Compound, Space group, System, Theory, Result, observed
Al2PAs, P-4m2, "(100) surface, 13.9 Å film", PBE+D3, ionization potential 5.43 eV, -
CdNiSe2, #160, "(11-20) surface, thickness t = 8.2 Å", DFT-PBE, work function 5.03 eV, -
SrCO3, #62, "(110) surface, thickness t = 8.4 Å", DFT-PBE, electron affinity 2.19 eV, -
L1₁-ordered PtCu, -, "(10-10) surface, thickness t = 5.5 Å", DFT-PBE, work function 5.10 eV, -
CoNiI4, #12, -, rev-vdW-DF2, formation energy -0.37 eV/atom, -
Ga2AlAs2Sb, #44, -, SevenNet-0 (machine-learned potential), volume 25.7 Å³/atom, -
LuNi2Si2, #139, "neutral nickel vacancy (VNi), -1% biaxial (001) strain, 25-atom supercell, elemental reference states", DFT-PBEsol, formation energy 1.60 eV, -
YVO4, #141, -, DFT-PBEsol, lattice constant a 7.110 Å; lattice constant c 6.241 Å, a = 7.14 Å (H0_3 type)
Sn2GeSeTe2, #156, "(11-20) surface, thickness t = 4.3 Å", PET-OMAD-S (machine-learned potential), surface energy 0.25 J/m2, -
HfZr4Nb2N7, #12, -, TPSS, calculated band gap 0.00 eV, -
ZrGa2, #65, -, DFT-PBEsol, density of states within about 0.2 eV of the Fermi level 0.348 states/eV per atom, -
In2PAs, R3m, "(11-20) surface, 8.6 Å film", DFT-PBE, mean distance to the nearest neighbour 2.584 Å; distance between the film's outermost nuclei 7.170 Å; shortest distance between two atoms 2.550 Å, -
L-SbOF, Pnma, -, SCAN, calculated widest gap near the Fermi level 3.543 eV; calculated gap between filled and empty levels 3.543 eV, -
WMoSTe3, #156, "selenium-for-tellurium substitution (SeTe) (site 1 of 3), 1-in-12 replacement", PBE0@PBE, calculated widest gap near the Fermi level 1.541 eV; calculated gap between filled and empty levels 1.541 eV, -
Sc2Ge2S5, #164, "free-standing 2D crystal, 2 layers thick", DFT-PBE, ionization potential 5.94 eV, -
YPtBi, F-43m, -, MACE-MPA-0+D3(BJ) (machine-learned potential), formation energy -1.04 eV/atom, -